Calculated properties

crystal	system	functional	force pulling the departing fragment back (at 13.32 fs) [eV/Å]	force pulling the departing fragment back (at 24.37 fs) [eV/Å]	force pulling the departing fragment back (at 38.99 fs) [eV/Å]	force pulling the departing fragment back (at 52.48 fs) [eV/Å]	force pulling the departing fragment back (at 70.02 fs) [eV/Å]	force pulling the departing fragment back (at 89.62 fs) [eV/Å]
rearranged form of bare monoclinic HfO2(001), then modified (O replaced by 2 F: 0.9 per nm²)	recoil ejection of Hf from the surface, kick along the outward normal to the Hf atom, which has 5 Hf-O and 1 Hf-F bonds to the surface and lies 1.20 Å below the highest atom, 1.06 nm² cell at 0 K, one trajectory after a recoil of 18.36 eV, the departing fragment being the kicked atoms with any ligands that hung on them, less any that have broken away	r2SCAN molecular dynamics	5.24	5.64	4.69	2.77	5.97	3.85